Simulation summary

Crystal  Symmetry  System  Functional  Remark  Result
HfTi2Zn3  P4/mmm  -  PBEsol+DMFT  -  largest long-lived d-shell local moment in the paramagnetic state 0.175 μB; largest instantaneous d-shell moment m$_{inst}$ 1.739 μB; quasiparticle mass enhancement 1/Z 1.183
(010) orthorhombic Cs$_{2}$PdBi$_{2}$ surface  Cmcm, No. 63  film thickness 7.6 Å  PBEsol+DMFT  -  largest long-lived d-shell local moment in the paramagnetic state 0.011 μB; largest instantaneous d-shell moment m$_{inst}$ 0.602 μB
monoclinic Ti$_{4}$C$_{2}$SnPb  P2/m, No. 10  -  PBEsol+DMFT  -  largest long-lived d-shell local moment in the paramagnetic state 0.102 μB; largest instantaneous d-shell moment m$_{inst}$ 1.577 μB; quasiparticle mass enhancement 1/Z 1.135
CrCo2  Cmcm  -  PBEsol+DMFT  -  largest long-lived d-shell local moment in the paramagnetic state 0.223 μB; largest instantaneous d-shell moment m$_{inst}$ 2.026 μB; quasiparticle mass enhancement 1/Z 1.462
Pt$_{5}$Ni  -  film, in (010) orientation,, approximately 12 Å thick, with Ir on the outermost Pt sites  PBEsol+DMFT  -  largest long-lived d-shell local moment in the paramagnetic state 0.260 μB; largest instantaneous d-shell moment m$_{inst}$ 1.065 μB; quasiparticle mass enhancement 1/Z 1.186
orthorhombic Co$_{6}$CuAg$_{2}$Al$_{6}$  Fmmm, No. 69  -  PBEsol+DMFT  -  largest long-lived d-shell local moment in the paramagnetic state 0.561 μB; largest instantaneous d-shell moment m$_{inst}$ 1.462 μB; quasiparticle mass enhancement 1/Z 2.042
(101) tetragonal KMnCl$_{3}$ surface  P4/mbm, No. 127  film thickness 8.1 Å  PBEsol+DMFT  not the ground state  largest long-lived d-shell local moment in the paramagnetic state 4.859 μB; largest instantaneous d-shell moment m$_{inst}$ 4.873 μB
rutile VO$_{2}$  P4$_{2}$/mnm, No. 136  -  PBEsol+DMFT  -  largest long-lived d-shell local moment in the paramagnetic state 0.654 μB; largest instantaneous d-shell moment m$_{inst}$ 1.573 μB
Fe5Co3B8  Pmm2  -  PBEsol+DMFT  -  largest long-lived d-shell local moment in the paramagnetic state 0.746 μB; largest instantaneous d-shell moment m$_{inst}$ 1.821 μB
rhombohedral BaB$_{2}$VO$_{6}$  R$\bar{3}$, No. 148  -  PBEsol+DMFT  -  largest long-lived d-shell local moment in the paramagnetic state 0.992 μB; largest instantaneous d-shell moment m$_{inst}$ 1.528 μB
orthorhombic ScZrNi$_{4}$Ga$_{2}$  Amm2, No. 38  -  PBEsol+DMFT  -  largest long-lived d-shell local moment in the paramagnetic state 0.052 μB; largest instantaneous d-shell moment m$_{inst}$ 1.013 μB; quasiparticle mass enhancement 1/Z 1.126
(100) tetragonal SmRuGe surface  P4/nmm, No. 129  film thickness 4.3 Å  PBEsol+DMFT  -  largest long-lived d-shell local moment in the paramagnetic state 0.145 μB; largest instantaneous d-shell moment m$_{inst}$ 1.483 μB; quasiparticle mass enhancement 1/Z 1.093
orthorhombic Mg$_{2}$VO$_{3}$  Immm, No. 71  neutral v$_{O}$ (site 2 of 2), simulation box of 48 atoms  PBEsol+DMFT  -  largest long-lived d-shell local moment in the paramagnetic state 2.939 μB; largest instantaneous d-shell moment m$_{inst}$ 3.045 μB
tetragonal CoNi$_{2}$  I4$_{1}$/amd, No. 141  -  PBEsol+DMFT  -  largest long-lived d-shell local moment in the paramagnetic state 1.231 μB; largest instantaneous d-shell moment m$_{inst}$ 1.738 μB; quasiparticle mass enhancement 1/Z 2.710
NiSeS  P213  (001) surface, 8.5 Å film  PBEsol+DMFT  -  largest long-lived d-shell local moment in the paramagnetic state 0.482 μB; largest instantaneous d-shell moment m$_{inst}$ 1.110 μB; quasiparticle mass enhancement 1/Z 1.718
trigonal Ba$_{3}$La$_{6}$Co$_{2}$Cu  P$\bar{3}$1m, No. 162  -  PBEsol+DMFT  -  largest long-lived d-shell local moment in the paramagnetic state 0.050 μB; largest instantaneous d-shell moment m$_{inst}$ 1.387 μB; quasiparticle mass enhancement 1/Z 1.012
Cs2KMoBr6  Fm-3m  -  PBEsol+DMFT  -  largest long-lived d-shell local moment in the paramagnetic state 2.860 μB; largest instantaneous d-shell moment m$_{inst}$ 3.057 μB
NbFeP  Pnma  (010) surface, 5.3 Å film  PBEsol+DMFT  -  largest long-lived d-shell local moment in the paramagnetic state 0.962 μB; largest instantaneous d-shell moment m$_{inst}$ 1.960 μB; quasiparticle mass enhancement 1/Z 1.859
(110) cubic RhCoZnSn surface  F$\bar{4}$3m, No. 216  film thickness 6.4 Å  PBEsol+DMFT  -  largest long-lived d-shell local moment in the paramagnetic state 0.723 μB; largest instantaneous d-shell moment m$_{inst}$ 1.482 μB; quasiparticle mass enhancement 1/Z 1.930
MnSe  R-3m  neutral Mn vacancy (7-fold site), 24-atom cell  PBEsol+DMFT  not the ground state  largest long-lived d-shell local moment in the paramagnetic state 4.169 μB; largest instantaneous d-shell moment m$_{inst}$ 4.247 μB
ScTiO  P4/nmm  (110) surface, 6.6 Å film  PBEsol+DMFT  -  largest long-lived d-shell local moment in the paramagnetic state 0.386 μB; largest instantaneous d-shell moment m$_{inst}$ 1.672 μB; quasiparticle mass enhancement 1/Z 1.272
ordered WVS3.5Se0.5  #156  -  PBEsol+DMFT  -  largest long-lived d-shell local moment in the paramagnetic state 0.490 μB; largest instantaneous d-shell moment m$_{inst}$ 1.828 μB
(10$\bar{1}$0) trigonal Pd$_{2}$AgSn$_{2}$ surface  P$\bar{3}$m1, No. 164  film thickness 3.9 Å  PBEsol+DMFT  -  largest long-lived d-shell local moment in the paramagnetic state 0.016 μB; largest instantaneous d-shell moment m$_{inst}$ 0.641 μB; quasiparticle mass enhancement 1/Z 1.010
Fe3B7O13Cl  R3c  -  PBEsol+DMFT  -  largest long-lived d-shell local moment in the paramagnetic state 3.880 μB; largest instantaneous d-shell moment m$_{inst}$ 3.896 μB